DFT results

V2Co (space group P-3m1) | DFT-LDA | net moment 0.3 μB per atom
IrCo6Ni5 (space group Cmmm) | DFT (PBEsol) (remark: without LO-TO splitting) | top optical phonon 280 cm⁻¹
C6H6In2F2Se4 (space group P-1), at 1 GPa | r2SCAN+D3(BJ) (remark: doubtful) | hole mass (harmonic mean over directions) 2.449 m_e
HfCrN (space group P4/nmm), uniaxially strained by +2% along [001], zero transverse strain | r2SCAN+rVV10 | density of states within about 0.2 eV of the Fermi level 0.464 states/eV per atom | energy relative to the unstrained cell 5.789 meV/atom | uniaxial stress, positive in tension 8.114 GPa
ordered AgIn0.5Ga0.5S2 (space group P-3m1) | DFT (PBEsol) | volume 22 Å³ per atom
PbSiN2 (space group I-42d) | DFT (PBEsol) | volume 13 Å³ per atom
HfNb5VN7 (space group I4mm) | r2SCAN meta-GGA | density 8.783 g/cm³ | mean distance to the nearest neighbour 2.158 Å | lattice constant a 3.100 Å | lattice constant c 31.16 Å | mean distance from the V site to its 6 nearest neighbours 2.168 Å
PbB2F8 (space group P-3m1) | DD-r2SCANH | theoretical smallest direct gap 10.52 eV